Calculated properties

We ran DFT (r2SCAN) on the (110) surface of ScPt2In [P4/mmm] (17.0 Å film) and found that its work function Φ is 4.29 eV.
When the MoTa$_2$(100) surface [No. 12] (8.0 Å film) is calculated with N12, the work function Φ is 3.65 eV.